Computed values

compound  system  theory  remark  on-site force constant of F (softest direction) [eV/Å²]  on-site force constant of F (intermediate direction) [eV/Å²]  on-site force constant of F (stiffest direction) [eV/Å²]
gallium arsenide  interstitial F atom, net charge +1 e  r2SCAN  rough, as an atom is too loosely held to be harmonic; its structure depends on the supercell's size  0.4  2.0  17.8
aluminum arsenide  interstitial F atom, net charge -1 e  PBEsol  -  3.0  5.0  5.5